{"formula": "beta-Si3N4", "case": "N monovacancy next to a C substitutional on N (V(N)–C(N)), charge +1, spin 1/2, on the N site with 3 Si at a mean 1.74 Å and the N site with 3 Si at a mean 1.74 Å, about C1 symmetry, nucleus: N with 3 Si at 1.72 to 1.74 Å, 2.8 Å from the atom with the most spin", "xc": "DD-PBE0 on HSE06 geometries", "remark": "this charge is never the stable one", "¹⁴N isotropic hyperfine coupling constant [MHz]": 6.66, "¹⁴N anisotropic hyperfine constant b (A∥ = a + 2b) [MHz]": 1.45, "¹⁴N quadrupole coupling constant e²qQ/h [MHz]": -2.13, "N↑ − N↓ in the atom's Voronoi cell [electrons]": 0.026}
{"formula": "zinc blende AlN with Mg on 2.08% of the cation sites and O on 2.08% of the anion sites", "case": "stress-free, one quasi-random Al47MgN47O cell", "xc": "HSE06 on r2SCAN+rVV10 geometries", "remark": "not checked against measurements", "ΔEv relative to wurtzite (anion alignment) [eV]": -0.04, "CBO with respect to the wurtzite phase (anion-aligned, positive if higher than in wurtzite) [eV]": -1.17}
{"formula": "clean W(110) surface", "case": "methoxo(methyl)bis(methylcyclopentadienyl)hafnium adsorbed on a full inhibitor layer of trimethoxy(propyl)silane (bound by Si(nPr)(OMe)3 → SiC5H13O2* + CH2O* + ½ H2; 2.0 per nm²), 1.48 nm² supercell, gas pressure 10 Pa", "xc": "transition-state theory on rev-vdW-DF2//r2SCAN+rVV10", "remark": "not checked against measurements; with estimated vibrations", "log10 of the fractional coverage of physisorbed or chemisorbed intact molecules in equilibrium with the gas at 250 °C, not counting reactions": -6.0}
{"formula": "reaction Ir(Me-amd)* + H* → Ir* + HMe-amd* on Si-terminated IrSi(011) (axes b < a < c)", "case": "HMe-amd: N,N'-dimethylacetamidine, Me-amd: N,N'-dimethylacetamidinate", "xc": "optB88-vdW//rev-vdW-DF2", "remark": "the same calculation in rev-vdW-DF2 missed its lab check; the saddle is only one stage's, and another may be higher; a lower minimum lies just before the saddle; DFT didn't follow the whole path", "Ea relative to separately adsorbed reactants [eV]": 1.00}
{"formula": "H-free amorphous silicon oxycarbide with 9 at.% C (Si42C10O64 model)", "case": "one Ar atom", "xc": "PBE0-D3(BJ) on r2SCAN+rVV10 geometries", "remark": "not checked against measurements; the glass is a bond-switching model; in some cells the top is approximate, as no saddle converged", "median activation energy of permeability for 5 model cells (peak of the lowest-barrier path across the glass, gas-phase reference) [eV]": 0.90, "median diffusion activation energy ED (5 cells, maximum along the most favourable pathway through the glass, measured from the most stable site) [eV]": 1.16}
{"formula": "gas-phase ion-pair formation e⁻ + SiCl2(OMe2) → SiCl2⁻ + Me2O⁺ + e⁻", "xc": "CCSD(T)//ωB97X-D3(BJ)", "remark": "not checked against measurements", "thermodynamic threshold (T = 0 K) [eV]": 9.42}
{"formula": "InGaZnO4", "sg": "No. 10", "case": "Co substitutional on Ga (Co(Ga)), Ga and Zn ordered in rows, charge 0, spin 2, about Cs symmetry, nucleus: Co with 5 O at 1.87 to 2.16 Å, part of the defect and with the most spin", "xc": "HSE", "remark": "not checked against measurements", "quadrupolar coupling constant CQ of ⁵⁹Co [MHz]": 181, "η_EFG": 0.62}
{"formula": "nitrided SiO2 on 4H-SiC(11-20)", "case": "C atom (bonded to 3 Si at 1.79 to 1.80 Å; 0.0 Å from the defect's centre; 0.7 Å into the 4H-SiC from the interface) at a C dangling bond (backed by three Si) (charge -1; 0.7 Å into the 4H-SiC from the interface) in a stack", "xc": "HSE06 ΔSCF", "remark": "atoms' shifts narrowly missed their lab check; one small model of the interface", "C 1s binding energy shift with respect to the same atom without the defect [eV]": -2.51}
{"formula": "B(C2H4NO2)(OH)3⁻ (aq)", "case": "tetrahedral, singlet, ligand bound by 1 amine N; ligand, in any protonation state: glycinate", "xc": "B3LYP-D4/C-PCM with no outer waters", "O–H bond length of the H with the most positive partial charge [angstrom]": 0.967, "ZPE correction [kJ mol⁻¹]": 309.5, "CN of B": 4}
{"formula": "freestanding 1T-SnSe2 monolayer with one Se adatom", "xc": "r2SCAN+rVV10", "remark": "not checked against measurements", "binding energy of the free neutral atom to the sheet (positive if bound) [eV]": 1.80}
{"formula": "amorphous oxide of In and Zn in the atomic ratio 1:3", "case": "Zn atom (bonded to 4 O; 3.27 Å from the defect) at an O vacancy (charge 0; the missing O was bonded to 2 In and 2 Zn; nearest metals In at 1.4 Å, Zn at 2.1 Å, In at 2.7 Å, Zn at 3.2 Å and Zn at 3.3 Å)", "xc": "r²SCAN", "remark": "such values missed their lab check; a learned potential made the glass; includes a lasting rearrangement of the glass", "zinc-67 quadrupolar coupling C_Q [MHz]": -25.7, "quadrupolar asymmetry": 0.53}
{"formula": "clean Ge(111)-(2×2) with adatoms", "case": "neutral B atom on Ge's site, 1.66 nm² slab cell", "xc": "r2SCAN+rVV10", "remark": "this method missed its lab check", "segregation energy from the sixth atomic layer to an adatom's place (negative if favourable) [eV]": 1.22, "segregation energy from the sixth atomic layer to the top atomic layer (a site that bears an adatom) (negative if favourable) [eV]": 0.78, "segregation energy from the sixth atomic layer to the top atomic layer (a threefold site) (negative if favourable) [eV]": 0.24, "segregation energy from the 6th to the 2nd atomic layer, negative if favorable [eV]": -0.22, "6th-to-3rd-layer segregation energy, negative when segregation is favoured [eV]": -0.18}
{"formula": "perovskite-type SrTiO3 in which calcium replaces 4 of the strontium atoms in 8 formula units", "case": "one quasi-random cell, (110) film at +2% biaxial strain, space group P1, pseudocubic axes a ≤ b, single domain at 0 K and fixed strain", "xc": "LDA", "remark": "the same calculation in r2SCAN+rVV10 missed its lab check; the perovskite cell's tilts and polarity may come from its cation order; for one orientation of the dopants; the field probably drives it into or near another form; the cell is polar, so this may be a frozen ferroelectric's response; r2SCAN+rVV10 missed a lab check of how strain shifts anatase's soft mode; omits the quantum motion that keeps real SrTiO3 non-polar", "induced polarization along the film normal at E = 1 MV/cm (softer bias polarity) [μC/cm²]": 16.55, "stored energy density at an out-of-plane field of 1 MV/cm in the softer direction [J/cm³]": 10.10}
{"formula": "gas-phase dissociative ionization e⁻ + Mg(thd)2 → Mg(thd)⁺ + thd + 2 e⁻", "case": "thd: 2,2,6,6-tetramethyl-3,5-heptanedionato", "xc": "r2SCAN-D4//ωB97X-D3(BJ)", "remark": "not checked against measurements", "thermodynamic threshold (T = 0 K) [eV]": 11.32}
{"formula": "N on O's site in amorphous In-Ga-Zn oxide (In:Ga:Zn = 1:1:2)", "case": "at an O site originally bonded to Ga at 1.86 Å, Ga at 1.88 Å, Zn at 1.99 Å, Fermi level at the conduction band minimum, against ½N2 and ½O2", "xc": "HSE", "remark": "a learned potential made the glass; not checked against measurements, and a related check on crystals missed; a single hole may be bound too weakly; one site in one model", "defect formation energy E^f[X^q] for q = 0 [eV]": 4.49}
{"formula": "a-In2O3", "case": "O atom (bonded to 4 In; 3.23 Å from the defect) at an O vacancy holding two H (charge 0; as two H on metals; the missing O was bonded to 4 In; nearest metals In at 2.0 Å, In at 2.2 Å, In at 2.3 Å, In at 2.6 Å and In at 3.7 Å)", "xc": "HSE06 on r2SCAN geometries", "remark": "such values missed their lab check; a learned potential made the glass", "nuclear quadrupole coupling constant C_Q of ¹⁷O [MHz]": -2.89}